Computed values

Q: What does DFT (LDA) give for Cr2Mn2C (space group P4/mmm) (remark: doubtful: it includes the strain energy of another functional's geometry)?
A: The formation enthalpy is 0.1 eV/atom.

Task: estimate the rSCAN result for rutile platinic oxide (space group P42/mnm).
Answer: average DOS within approximately ±0.2 eV of the Fermi level 0.321 states/eV per atom